Calculated properties

formula; symmetry; system; method; remark; result
oxidative attack of Br₂ on the Si–Si bond of Si(SiH₃)(OH)₂–SiH₃ (a cluster representing silicon) in water; -; concerted oxidation with 3 additional explicit waters, etchant concentration 1 mol L⁻¹; PBE0-D3(BJ)/SMD//B3LYP-D4; "this method missed its lab check; the change with temperature is unreliable"; log10 of the Eyring rate per bond in s⁻¹ (80 °C, 1 mol/L of etchant) 4.6
diamond(111) with a full monolayer of H, one on each top C; -; "Cl atom (in ClMoO2; bonded to Mo) of the adsorbed product of the step C-H* + MoO2Cl2 → C-MoO2Cl* + HCl, surface concentration Γ = 1.14 nm⁻²"; r2SCAN ΔSCF on r2SCAN+rVV10 geometries; "its lab check passed, but had no case like this; the product may have lower forms; less sure, as electrons probably drifted into a level that the hole pulls down"; core-level Cl 2p3/2 binding energy (from the vacuum level of the adsorbate-free surface, calibrated to one measured line) 203.43 eV
zinc blende AlAs; F4̄3m; (Be_Al + Hᵢ) complex, charge 0, atom: As with 1 Be at 2.23 Å and 3 Al at 2.46 Å, 2.2 Å from the defect; HSE06 ΔSCF on r2SCAN geometries; "such values missed their lab check; one k-point can split like atoms by about 0.3 eV"; core-level As 3d binding-energy shift (relative to the perfect crystal) -0.13 eV
pristine (010) facet of Pnma NiSi (smallest lattice constant b); -; "Sn atom (in C6H18N3Sn; bonded to 3 N, and to Ni of the surface) of reacted Sn(NMe2)4 (split into C6H18N3Sn (on Ni and Si) and C2H6N (on Si)), surface concentration Γ = 0.44 nm⁻²"; r2SCAN ΔSCF on r2SCAN+rVV10 geometries; "its lab check passed, but had no case like this; the thin slab distorts; the surface is metastable, as it has a lower form; its calibration, in a metal, may not carry over; other products may be lower"; core-level Sn 3d5/2 binding energy (from the Fermi level, calibrated to one measured line) 486.14 eV
gas-phase reaction of Ir(C₂H₄)(acac) with CH₃CH₂I to give Ir(C₂H₄)(C₂H₅)(acac)I; -; acac: acetylacetonate; PW6B95-D3(BJ)//ωB97X-D3(BJ); "the same calculation in ωB97M-V missed its lab check on activation energies; backside and radical paths weren't searched"; activation enthalpy at 298 K (from separated reactants, singlet path) -51.3 kJ/mol
surface-hydroxylated α-Al₂O₃(0001) with bridge-bonded OH at an areal density of 15.3 nm⁻²; -; "band of the C-O stretch of CO bonded to Ru (the lower in wavenumber of 2 such; one mode per cell) at the reacting site after the step Ru(chd)(CO)3 → Ru(chd)(CO)2* + CO (chd = 1,3-cyclohexadiene), slab model with a cell area of 1.4 nm²"; r2SCAN+rVV10; the product may have lower forms; "mean length of the stretching bonds 1.159 Å; Cartesian force constant between the bond's two atoms (along the bond) 93.8 eV/Å²"
HfO₂; Pca2₁; (Si_Hf + V_O) complex, charge -1, spin 1/2, on the O site with 3 Hf at a mean 2.10 Å, about C1 symmetry, nucleus: O with 1 Si at 1.75 Å and 2 Hf at 2.08 to 2.24 Å, 1.75 Å from the atom with the most spin; DFT-HSE06; the electron may be partly the host's own; "isotropic ¹⁷O hyperfine coupling a -16.5 MHz; axial ¹⁷O hyperfine coupling b (A∥ = a + 2b) -5.57 MHz; net spin on the atom (in its Voronoi cell) 0.037 electrons; net s spin on the atom (in its PAW sphere) 0.002 electrons; net p spin on the atom (in its PAW sphere) 0.020 electrons"
non-crystalline Ga-Zn oxide of metal composition Ga:Zn = 5:1; -; O atom (bonded to 3 Ga at 1.89 to 1.92 Å) (the lower in coupling of 2 such), undefected host, quenched structure no. 5; r2SCAN with semicore states; "such values missed their lab check; a learned potential made the glass"; quadrupole coupling C_Q of ¹⁷O 4.44 MHz
adsorbed HCl on tetragonal WSi₂(112) (Si termination, 8.0 Cl/nm² preadsorbed); -; periodic surface cell of 1.24 square nanometres; optB88-vdW//rev-vdW-DF2; "the same calculation in rev-vdW-DF2 missed its lab check on clean surfaces; the surface itself rearranges; the layer rearranges into a lower form than its reference; the layer has a lower arrangement that the search missed; may include a further rebuilding of the surface"; "adsorption energy (negative if bound) -0.29 eV; change in adsorption energy from the clean surface (positive if weaker) 0.01 eV"
TaN; P6̄m2; Ca impurity, chemical potentials bounded by the elemental phases or spontaneous vacancy formation, competing compounds not considered; optB86b-vdW on r2SCAN geometries; "the same calculation in r2SCAN missed its lab check; a structure wasn't relaxed in its final electronic state; this route is in doubt"; "equilibrium activation energy of diffusion by Ta vacancies, from its most stable site (Ta-rich) 6.61 eV; equilibrium activation energy of diffusion by Ta vacancies, from its most stable site (N-rich) 3.94 eV"
F-terminated Si(100)-(2×1) (one F per dimer atom); -; N atom (bonded to 2 C and Ti, and to Si of the surface) of intact adsorbed Ti(NMe2)4, surface concentration Γ = 0.85 nm⁻²; PBEsol ΔSCF on r2SCAN+rVV10 geometries; "its lab check passed, but had no case like this; partly dissociated, with a bond stretched by over 18%; at best metastable, as a reacted form is lower"; core-level N 1s binding energy (from the vacuum level of the adsorbate-free surface, calibrated to one measured line) 404.98 eV
reaction PtO(MeCp)* → PtO* + (MeCp)* on Pt(111); -; -; harmonic transition-state theory on rev-vdW-DF2; "this method missed its lab check on barriers; the barrier may be far too high, as the path may not begin at the reactant's lowest pose"; log10 of the backward rate constant in s⁻¹ (300 °C, per site at unit coverages) 5.0
zircon-type HfSiO₄; -; (B_Si + P_Si) complex, charge -1, spin 1/2, about C1 symmetry, nucleus: P with 4 O at 1.60 to 1.68 Å, part of the defect and with the most spin; DFT-HSE06; this charge is never the stable one; "net spin on the atom (in its Voronoi cell) 0.480 electrons; net s spin on the atom (in its PAW sphere) 0.131 electrons; net p spin on the atom (in its PAW sphere) 0.165 electrons; net d spin on the atom (in its PAW sphere) 0.045 electrons"
ferroelectric Pca2_1 Hf₀.₅Zr₀.₅O₂(001) film sandwiched between Ti-terminated TiN(111) electrodes under short-circuit conditions; -; 8 cation planes thick, ordered alloy, rock-salt TiN strained to fit the film, abrupt single-domain model, polarization counted from cubic fluorite, with 1/2 O removed and 1/2 N added for each outermost cation at its top interface, polarized away from the top interface, planes counted from the interface that the polarization points away from; r2SCAN+rVV10; "not checked against measurements; the film became distorted at an interface"; "out-of-plane polar cation-anion offset in cation plane 2 0.24 Å; out-of-plane polar cation-anion offset in cation plane 3 0.26 Å; out-of-plane polar cation-anion offset in cation plane 4 0.26 Å; out-of-plane polar cation-anion offset in cation plane 5 0.25 Å; out-of-plane polar cation-anion offset in cation plane 6 0.25 Å; out-of-plane polar cation-anion offset in cation plane 7 0.17 Å"
In₂O₃ with an amorphous structure; -; "In atom (neighbours O at 2.11, 2.21, 2.22, 2.23, 2.45 and 2.51 Å; H at 1.92 Å; nearest metal In at 3.33 Å; 1.92 Å from the defect) at an O vacancy with one H 3.8 Å away (charge -1; as H on metal; the missing O was bonded to 3 In; the metals nearest to the vacant site are In at 1.8 Å, In at 1.9 Å, In at 2.2 Å, In at 3.5 Å and In at 3.5 Å)"; HSE06 ΔSCF on r2SCAN geometries; "not checked against measurements; a learned potential made the glass; it may ionize in a larger cell; metals trap two of the electrons, and in HSE06 such forms are almost never as stable as charge +1; without the cell's charged background, about 0.2 eV higher per unit of positive charge"; core-level In 3d binding-energy shift (relative to its element's mean in the defect-free film) -0.06 eV
F⁻-mediated scission of the Si-Si σ bond in SiH₃-SiH₃ in water (cluster model of silicon); -; plus 2 explicit H2O, etchant conc. 1 M, proceeding associatively; ωB97M-V/SMD//B3LYP-D4; this method missed its lab check; Gibbs energy of the product complex relative to the separated reactants (25 °C) -51.7 kJ/mol
gaseous SnCl(NMe2)2; -; name: chlorobis(dimethylamido)tin; binary-encounter-Bethe (BEB) theory on G0W0 levels//ωB97X-D3(BJ); not checked against measurements; electron energy at the peak of the ionization cross section 69 eV
bilayer MoSSe with the Se–Se interface (S–Mo–Se/Se–Mo–S) and AbA BcB stacking; -; 1 GPa pressure applied perpendicular to the layers, first letter is the lowest site, anion sites in capitals; HSE06-D3(BJ) on r2SCAN+rVV10 geometries; not checked against measurements; electrostatic potential step (vacuum above minus below) -46.6 mV
a-In–Ga–Zn–O with cation ratio In:Ga:Zn = 1:3:2; -; O atom (neighbours Ga at 1.85 Å (which has 4 O), Zn at 1.90 Å (4 O), Zn at 1.91 Å (4 O)), no defects, quench #6, broadening = 1 eV, energy calibrated to expt. ZnO peak; LAK with a full core hole on r2SCAN geometries; "not checked against measurements; a learned potential made the glass"; "peak cross-section of the O K-edge absorption (1st of 4 peaks) 1.22 Mb; peak cross-section of the O K-edge absorption (2nd of 4 peaks) 0.69 Mb; peak cross-section of the O K-edge absorption (3rd of 4 peaks) 0.41 Mb; peak cross-section of the O K-edge absorption (4th of 4 peaks) 0.47 Mb"
β-Si₃N₄(0001) (OH: 6.0 nm⁻², NH: 6.0 nm⁻²); -; gain peak (mostly the symmetric C-H stretch of CH3 bonded to N) in the infrared difference spectrum (after less before, reacting groups only, field normal to the surface, 20 cm-1 line width) of the step O-H* + Hf(NMe2)4 → O-Hf(NMe2)3* + HNMe2, slab model with a cell area of 1.5 nm²; r2SCAN+rVV10; "not checked against measurements; the product may have lower forms"; infrared intensity gained (per cell, as that of one line of the same height) 71 km/mol
a bilayer of BiTeCl (Te-Bi-Cl from the bottom) on BiTeCl (Cl-Bi-Te from the bottom) in AcB CaB stacking; -; sites lettered from the bottom, anions in capitals; r2SCAN+rVV10; not checked against measurements; "valence band maximum relative to the vacuum above (at Γ) -6.650 eV; share of the valence band maximum on layer 1 from the bottom 50 %; share of the valence band maximum on layer 2 from the bottom 50 %; conduction band minimum relative to the vacuum above (at Γ) -5.044 eV; share of the conduction band minimum on layer 1 from the bottom 54 %; share of the conduction band minimum on layer 2 from the bottom 46 %"
(010) β-Ga₂O₃ hydroxylated to 5.8 bridging and 5.8 terminal OH/nm²; -; "Sn atom (in C4H13N2OSn; bonded to 2 N and O, and to 3 O of the surface) of the adsorbed product of the step O-Sn(NMe2)3* + H2O → O-Sn(NMe2)2(OH)* + HNMe2 (earlier: Sn(NMe2)4 binds at O-H and loses NMe2 as HNMe2), surface concentration Γ = 0.73 nm⁻²"; PBEsol ΔSCF on r2SCAN+rVV10 geometries; "not checked against measurements; the product may have lower forms"; core-level Sn 3d5/2 binding-energy shift (relative to Sn bonded to 4 N in gaseous Sn(NMe2)4) 0.07 eV
interstitial oxygen near the interface between amorphous Al₂O₃ and bixbyite In₂O₃(001); -; 2.7 Å into the amorphous Al2O3 from interface 2, bonded to 1 Al + 1 In + 1 O at charge +2, bonded to 3 Al at charge -2; DFT-HSE06; "one site in one model; one charge is only metastable; the defect moves or rebonds away from this site; not converged with the cell's size; its depth differs with its charge; this method missed its lab check"; "transition level above valence band of amorphous Al2O3 (-1/-2) 2.29 eV; transition level below conduction band of amorphous Al2O3 (-1/-2) 3.15 eV"
CH₂CHCHCH₂* dissociation to CH₂CHCCH₂* + H* on O/Rh(211) with 5.6 O atoms/nm²; -; periodic surface cell of 1.07 square nanometres; r2SCAN+rVV10//rev-vdW-DF2; "not checked against measurements; the layer rearranges into a higher form than its reference, and a lower one may exist; the search may have missed a lower arrangement of the layer; the slab's lower magnetic state isn't used"; reaction energy (each species adsorbed separately) 0.54 eV
amorphous In-Ga-Zn oxide (In:Ga:Zn = 2:1:2); -; hydroxyl's H at interstitial H (charge +1); HSE06 on r2SCAN geometries; "such values missed their lab check, which had only other elements; a learned potential made the glass; some sites aren't minima in HSE06; some sites include a lasting rearrangement of the glass"; "size of the quadrupole coupling C_Q of ²H (mean over 28 sites) 0.228 MHz; size of the quadrupole coupling C_Q of ²H (lowest of 28 sites) 0.131 MHz; size of the quadrupole coupling C_Q of ²H (highest of 28 sites) 0.300 MHz; scatter (1σ) of the size of the quadrupole coupling C_Q of ²H (over 28 sites) 0.046 MHz; size of the quadrupole coupling C_Q of ²H (mean over the 4 sites where its O is bonded to 2 In) 0.240 MHz; size of the quadrupole coupling C_Q of ²H (mean over the 3 sites where its O is bonded to 2 In and 1 Ga) 0.169 MHz"
bond scission of adsorbed CH₃CH₂CH₂CH₃ that gives CH₃CH₂CH₂CH₂* and H* on iridium (100); -; -; harmonic transition-state theory on RPBE//rev-vdW-DF2; -; "log10 of the backward rate constant in s⁻¹ (300 °C, per site at unit coverages) 7.3; log10 of the reaction probability per collision from the gas (300 °C) -10.2"
2H-AlN; -; (Ge_Al + Li_Al) complex, charge +1, spin 1, about C1 symmetry, nucleus: Al with 4 N at 1.86 to 1.90 Å, 4.61 Å from the atom with the most spin; PBEsol on HSE06 geometries; "the ground state is unsure; the isotropic part lacks core polarization"; "isotropic ²⁷Al hyperfine coupling a -10.1 MHz; axial ²⁷Al hyperfine coupling b (A∥ = a + 2b) 0.47 MHz"
non-crystalline In-Zn oxide of metal composition In:Zn = 2:1; -; O atom (bonded to 1 In and 3 Zn at 1.96 to 2.08 Å), undefected host, quenched structure no. 8; r2SCAN with semicore states; "such values missed their lab check; a learned potential made the glass"; quadrupole coupling C_Q of ¹⁷O -1.75 MHz
CH₃OH(ads) → CH₃O(ads) + H(ads) on Ru(0001) at a CH₂CHCHCH₂ precoverage of 2.0 nm⁻²; -; periodic surface cell of 1.02 square nanometres; r2SCAN+rVV10//rev-vdW-DF2; "the same calculation in rev-vdW-DF2 missed its lab check on clean surfaces' barriers; any barrier to entering the layer is left out"; energy of the transition state relative to the gas-phase reactant -0.16 eV
extra carbon atom in an interstitial position near the Al₂O₃/SiC(0001) boundary (4H polytype); -; 1.1 Å from the Si-face 4H-SiC (0001) interface (interface 1) into the amorphous Al₂O₃, (1 Al + 2 O) bonded at q = +2, (3 Al + 1 O) bonded at q = -2; TASK; "one site in one model; includes a wider rearrangement of the stack; the defect moves or rebonds away from this site; not converged with the cell's size; its depth differs with its charge; the same calculation in HSE06 missed its lab check"; effective correlation energy U (charge -1) -0.71 eV
freestanding (100)-oriented ZrO₂ thin film 6 cation layers thick, cut from the ferroelectric orthorhombic Pca2_1 phase; -; polar axis c, 1×2 cell, bare, doped with 1 N for O and 1 F for O per 51 Å² cell, dopants in the second cation layer; PBEsol on r2SCAN+rVV10 geometries; "not checked against measurements; the doped film is only metastable"; "solution energy (taking up HF and NH3 and giving off H2O) 1.642 eV per N; change on doping in the vacuum-level step (face near the dopants minus far face) -0.30 eV"
reaction RhCl* → Rh* + Cl* on Si-terminated MnP-type RhSi(011) (axes b < a < c) precovered with 7.6 Cl per nm²; -; periodic surface cell of 1.58 square nanometres; harmonic transition-state theory on RPBE//rev-vdW-DF2; "the surface itself rearranges; the layer rearranges into a higher form than its reference, and a lower one may exist; the barrier may be too high, as the path starts above the reactants' lowest state; no saddle, and the path may rise further; may be too fast, as any rise to the separated fragments isn't counted"; "log10 of the forward rate constant in s⁻¹ (200 °C) -16.6; log10 of the forward rate constant in s⁻¹ (300 °C) -11.5; log10 of the forward rate constant in s⁻¹ (400 °C) -8.0"